- Ca₄AsNSe (space group I4mm): DFT (r2SCAN) hole effective mass in the ab plane 0.56 m_e, mh* (∥ c) 1.1 m_e
- La2NbO5 (space group I4/m): DFT (r2SCAN) mh* (∥ c) 0.17 m_e
- CsTlUCl₆ (space group P-31c): r²SCAN+U hole effective mass in the ab plane 24 m_e, mh* (∥ c) 40 m_e
- C₁₄H₁₁KO₄ (space group C2/c): r²SCAN+rVV10 effective mass of holes in the b direction 0.89 m_e
- Co2MnO6 (space group P-1): r²SCAN+U+rVV10 hole effective mass along a direction 5° from [011] 1.5 m_e, hole effective mass along a direction 11° from [1−11] 2.1 m_e, hole effective mass at 28° from the normal to the bc plane 3.3 m_e
- Ba₂CaCuNi₂F₁₄ (space group Cc): r²SCAN+U effective mass of holes in the b direction 10 m_e, effective mass of holes in the a direction 18 m_e
- LiPaPN (space group P4/nmm): DFT (r2SCAN) hole effective mass in the ab plane 0.27 m_e, mh* (∥ c) 0.58 m_e
- NaOsCl6 (space group R-3): r²SCAN+rVV10 hole effective mass in the ab plane 3.5 m_e, mh* (∥ c) 3.1 m_e